{"compound": "HCOOH adsorbed on Ir(211) precovered with 1.6 (EtCp) per nm²", "system": "1.82 nm² cell", "method": "rev-vdW-DF2", "shortest O–Ir bond length between adsorbate and surface [angstrom]": 2.15, "maximum O-C bond length within the adsorbate [angstrom]": 1.30, "d_C–H of the adsorbed species [angstrom]": 1.10, "d_O–H of the adsorbed species [angstrom]": 1.03}